First-principles data

the reaction CH3C(C)CHC(CH3)CHO* + O* → CH3C(C)CHC(CH3)CO* + OH* on Ru(0001) by optB88-vdW//rev-vdW-DF2 (remark: not checked against measurements) => surface reaction energy ΔE, each adsorbate in its own cell 0.10 eV